DFT results

compound; symmetry; case; theory; DOS near EF (about ±0.4 eV) [states/eV per atom]
BiInSb2Te6; Cm; Br substituting for Te (site 3 of 6), 1 in 18; rVV10; 0.322
Al3C; R-3m, no. 166; -; PBEsol; 0.245
In8Sn3; C2/m, no. 12; -; GAM; 0.475
TiMo11; C2/m, no. 12; Hf(Mo) defect (site 4 of 5), sublattice concentration 1/33; HSE06; 0.434